{"formula": "β-gallium(III) oxide", "case": "Hg replacing Ga (Hg_Ga), on the Ga site with 6 O neighbours at a mean 2.00 Å, net spin 1 μB at charge 0 and 0 μB at charge -1", "xc": "HSE06", "remark": "such values missed their lab check", "relaxation energy (charge 0, from the geometry of charge -1) [eV]": 0.92, "Huang Rhys factor (charge 0, from the geometry of charge -1)": 29, "effective phonon energy (charge 0, along the 0/-1 configuration coordinate) [meV]": 25, "relaxation energy (charge -1, from the geometry of charge 0) [eV]": 1.05, "Huang Rhys factor (charge -1, from the geometry of charge 0)": 34, "effective phonon energy (charge -1, along the 0/-1 configuration coordinate) [meV]": 24}
{"formula": "(110)-oriented SrTiO3/CaHfO3 perovskite superlattice", "case": "1 and 1 cation planes in turn, stress-free, space group Ccc2", "xc": "r²SCAN+rVV10", "remark": "not checked against measurements", "share of O in the valence band edge": 0.94, "share of Ti in the conduction band edge": 0.75, "share of Hf in the conduction band edge": 0.16}